First-principles data

Task: estimate the r2SCAN result for Pd2AgF6 (space group C2/m).
Answer: site-resolved magnetic moment (Ag) 0.47 μ_B and site-resolved magnetic moment (Pd) 0.07 μ_B

Q: What does r2SCAN give for AgMgSe2O6 (space group C2/m)?
A: The bulk modulus K is 52 GPa.

Task: estimate the r2SCAN result for Co4PdIn5 (space group P4/mmm).
Answer: resistivity–mean free path product along the worst axis 34.5 ×10⁻¹⁶ Ω m²

Q: What does r2SCAN give for PtPd6Ti (space group P4/mmm)?
A: The mean atoms-in-molecules (AIM) charge on Ti is 1.60 e, the mean atoms-in-molecules (AIM) charge on Pd is -0.22 e and the mean atoms-in-molecules (AIM) charge on Pt is -0.30 e.

Task: estimate the r2SCAN+U result for NpCa2O5 (space group C2/c).
Answer: ΔHf -3.26 eV/atom

Task: estimate the r2SCAN result for HfLaGe (space group I4/mmm).
Answer: mean atoms-in-molecules (AIM) charge on La 1.19 e, mean atoms-in-molecules (AIM) charge on Hf 0.74 e and mean atoms-in-molecules (AIM) charge on Ge -1.92 e

Task: estimate the r2SCAN result for SnSc5Se4 (space group I4/m).
Answer: resistivity–mean free path product along the worst axis 18.5 ×10⁻¹⁶ Ω m²

Task: estimate the r2SCAN+U+rVV10 result for FeMgBr4 (space group C2/m).
Answer: 3d orbital population per Fe atom (occupied states) 6.2, centroid of the occupied Fe 3d PDOS (E_VBM = 0) -3.52 eV, 4p orbital population per Br atom (occupied states) 5.6 and centroid of the occupied Br 4p PDOS (E_VBM = 0) -2.11 eV

Task: estimate the r2SCAN+rVV10 result for ThAcTe6 (space group Amm2).
Answer: imaginary part of the dielectric constant due to interband transitions at 3 eV 6.2 and imaginary part of the dielectric constant due to interband transitions at 5 eV 11

Q: What does r2SCAN+rVV10 give for K2LiTaSe4 (space group Fddd)?
A: The mean atoms-in-molecules (AIM) charge on K is 0.84 e, the mean atoms-in-molecules (AIM) charge on Li is 0.87 e, the mean atoms-in-molecules (AIM) charge on Ta is 1.76 e and the mean atoms-in-molecules (AIM) charge on Se is -1.08 e.

Task: estimate the r2SCAN result for Ta2Sn2Pb4O13 (space group Imm2).
Answer: 6s orbital population per Pb atom (occupied states) 1.8, centroid of the occupied Pb 6s PDOS (E_VBM = 0) -5.57 eV, 6p orbital population per Pb atom (occupied states) 1.0, centroid of the occupied Pb 6p PDOS (E_VBM = 0) -2.93 eV, 5s orbital population per Sn atom (occupied states) 0.6 and centroid of the occupied Sn 5s PDOS (E_VBM = 0) -6.44 eV

Task: estimate the r2SCAN result for Fe4WGe (space group Imma).
Answer: DOS at the Fermi level (SOC included) 0.50 per eV per atom

Task: estimate the r2SCAN result for InPt4Rh (space group C2/m).
Answer: electric field gradient (EFG) Vzz at rhodium nuclei -3.73 ×10²¹ V/m², EFG asymmetry parameter η at the Rh site 0.78, electric field gradient (EFG) Vzz at indium nuclei -0.82 ×10²¹ V/m², EFG asymmetry parameter η at the In site 0.40, size of the In NMR quadrupolar coupling CQ 15.3 MHz and max. NQR freq. (In) 2.52 MHz

Q: What does r2SCAN+SOC give for C28H20Br2HgN8O2 (space group P-1)?
A: The valence-band spin-splitting energy is 0.00 meV, the valence-band spin-splitting strength αv is 0.00 eV Å, the conduction-band spin splitting Δc is 0.00 meV and the k-linear conduction-band spin-splitting coefficient is 0.00 eV Å.

Q: What does r2SCAN give for Ir3TiNa3S8 (space group R-3m)?
A: The electric field gradient (EFG) Vzz at sodium nuclei is 0.30 ×10²¹ V/m², the EFG asymmetry parameter η at the Na site is 0.25, the size of the Na NMR quadrupolar coupling CQ is 0.761 MHz, the max. NQR freq. (Na) is 0.384 MHz, the electric field gradient (EFG) Vzz at titanium nuclei is 0.54 ×10²¹ V/m² and the EFG asymmetry parameter η at the Ti site is 0.00.

Q: What does r2SCAN+rVV10 give for TlCs3Br4 (space group P2/c)?
A: The energy above the hull (EAH) is 50 meV per atom, the cohesive energy (E_coh) is 3.06 eV/atom, the theoretical density is 4.34 g cm⁻³ and the formation enthalpy with spin-orbit coupling is -1.710 eV/atom.